Computed values

B$_2$AsP [No. 115]; DFT-PBEsol; calculated bandgap energy 0.91 eV
Mg$_6$Ca$_2$SrSb$_6$ [No. 162]; vdW-DF2; calculated bandgap energy 1.07 eV
Co$_2$MoTi [No. 65]; MACE-MPA-0 (machine-learned potential); bulk modulus 202 GPa
HfTiCN [No. 99]; HSEsol+SOC; volume 10.7 Å³ per atom
Cd$_5$S$_3$Te$_2$ [No. 119], -1.5% strain applied along the [001] axis; DFT-PBEsol; E(ε) − E(0) 0.444 meV per atom; tension-positive uniaxial stress -0.330 GPa
Ni$_2$FeMn$_3$ [No. 123], (110) biaxial strain, ε$_∥$ = +3%, ε$_⊥$ = 0; DFT-r2SCAN; mean nearest-neighbour (NN) spacing 2.523 Å; shortest Ni–X distance (X in the first shell) 2.504 Å; first-shell Ni bond distance (max.) 3.057 Å
CuCo$_2$Ti$_3$ [No. 123], under biaxial strain of -1.5% in the (001) plane; EAM (force field); E(ε) − E(0) 0.100 meV per atom; direction-averaged in-plane stress σ$_{ip}$ (positive for tension) -0.108 GPa
AlInMgO$_4$ [No. 160]; DFT-r2SCAN; formation energy -2.72 eV per atom
AlCuHf [No. 71]; PET-OMAD-S (machine-learned potential); volume 16.0 Å³ per atom
Pb$_3$Sn$_3$Si$_2$ [No. 156], under biaxial strain of +1% in the (0001) plane; DFT-r2SCAN; DOS near E$_F$ (about ±0.2 eV) 0.175 states/eV per atom; E(ε) − E(0) 1.474 meV per atom; direction-averaged in-plane stress σ$_{ip}$ (positive for tension) 0.792 GPa
CdK$_4$P$_2$ [No. 166]; WC; electron effective mass 0.26 m0
V$_5$NbHf$_2$S$_{12}$ [No. 1], under biaxial strain of +3.6% in the (001) plane; vdW-DF3-opt1; calculated smallest direct gap 0.460 eV
KCaBr$_3$ (potassium calcium bromide) [No. 63], (001) biaxial strain, ε$_∥$ = -2.25%, ε$_⊥$ = 0; DFT-HSE06 (remark: without LO-TO splitting); top zone-centre optical mode 219 cm^-1
PbSnSi [No. 164]; DFT (LDA); formation energy 0.36 eV per atom
TiZr$_2$SSe$_5$ [No. 8], at p = 2 GPa; r2SCAN+D3(BJ); wavenumber of the lowest-lying optical phonon at the Brillouin zone centre (negative if imaginary) 64.15 cm^-1
Rb3TlCl4 [I4/mmm], -1.5% biaxial strain in the (100) plane; r2SCAN+SOC; E(ε) − E(0) 2.490 meV per atom; direction-averaged in-plane stress σ$_{ip}$ (positive for tension) -0.789 GPa